We ran r2SCAN-D4//ωB97X-D3(BJ) on an intermediate of the gas-phase ligand exchange Ru(EtCp)2 + Al(CH3)3 → Ru(EtCp)(CH3) + Al(EtCp)(CH3)2 (in the singlet state, with the new bonds and those yet to be cleaved) (remark: not checked against measurements) and found that its enthalpy at 298 K relative to the separated reactants is 109.3 kJ/mol.
We ran r2SCAN-D4//ωB97X-D3(BJ) on the reactant complex of the gas-phase ligand exchange AlF3 + Zn(C2H5)2 → Al(C2H5)F2 + Zn(C2H5)F (singlet) (remark: not checked against measurements) and found that its enthalpy at 298 K relative to the separated reactants is -62.1 kJ/mol.
When the WCl5···HN(CH3)2 reactant complex on the gas-phase protonolysis pathway to W(N(CH3)2)Cl4 + HCl (doublet spin state) is calculated with ωB97M-V//ωB97X-D3(BJ) (remark: not checked against measurements; strong spin-orbit coupling is left out), the enthalpy at 298 K relative to the separated reactants is -131.7 kJ/mol.
We ran r2SCAN-D4//ωB97X-D3(BJ) on the product complex of the gas-phase silylation IrCp(CO)2 + SiH4 → Ir(SiH3)(CO)2 + CpH (singlet) (remark: not checked against measurements) and found that its enthalpy at 298 K relative to the separated reactants is -30.8 kJ/mol.
When the pre-reactive complex for gas-phase ligand exchange between SiH2Cl2 and AlI3 to form SiH2ClI and AlClI2 (multiplicity: singlet) is calculated with r2SCAN-D4//ωB97X-D3(BJ) (remark: not checked against measurements), the enthalpy at 298 K relative to the separated reactants is -28.3 kJ/mol.
When the pre-reaction complex of the gas-phase ligand exchange InCl3 + SiH3N(CH3)2 → In(N(CH3)2)Cl2 + SiH3Cl (multiplicity: singlet) is calculated with PW6B95-D3(BJ)//ωB97X-D3(BJ) (remark: not checked against measurements), the enthalpy at 298 K relative to the separated reactants is -114.1 kJ/mol.
When the product complex of the gas-phase silylation Mo(CH2CHCH2)Cp(CO)2 + SiH4 → Mo(SiH3)Cp(CO)2 + CH3CHCH2 (multiplicity: singlet) is calculated with r2SCAN-D4//ωB97X-D3(BJ) (remark: not checked against measurements), the enthalpy at 298 K relative to the separated reactants is -12.2 kJ/mol.
When an intermediate formed when TaF5 undergoes gas-phase ligand exchange with BCl3 to yield TaClF4 and BCl2F (in the singlet state, with the new bonds and those yet to be cleaved) is calculated with r2SCAN-D4//ωB97X-D3(BJ) (remark: not checked against measurements), the enthalpy at 298 K relative to the separated reactants is -25.9 kJ/mol.
When the reactant complex for gas-phase abstraction from Zn(C2H5)2 by atomic hydrogen to give Zn(C2H4)(C2H5) and H2 (doublet spin state) is calculated with r2SCAN-D4//ωB97X-D3(BJ) (remark: not checked against measurements), the enthalpy at 298 K relative to the separated reactants is -89.3 kJ/mol.
We ran PBE0-D3(BJ)//ωB97X-D3(BJ) on the pre-reactive complex for gas-phase ligand exchange between MoO2I2 and AlCl3 to form MoO2ClI and AlCl2I (multiplicity: singlet) (remark: not checked against measurements) and found that its enthalpy at 298 K relative to the separated reactants is -100.2 kJ/mol.
We ran r2SCAN-D4//ωB97X-D3(BJ) on the reactant complex of the gas-phase reaction Al(CH3)3 + cyclo[NHSiH2NHSiH2] → Al(cyclo[NSiH2NHSiH2])(CH3)2 + CH4 (singlet; second reactant: a molecular model of a silazane ring of two Si; surface modeled: silicon nitride) (remark: not checked against measurements; a structure keeps a stray imaginary mode) and found that its enthalpy at 298 K relative to the separated reactants is -86.4 kJ/mol.
We ran r2SCAN-D4//ωB97X-D3(BJ) on the reactant complex of the gas-phase abstraction Pt(CH3)2(cod) + Cl → Pt(CH2)(CH3)(cod) + HCl (doublet; cod: 1,5-cyclooctadiene) (remark: not checked against measurements) and found that its enthalpy at 298 K relative to the separated reactants is -152.9 kJ/mol.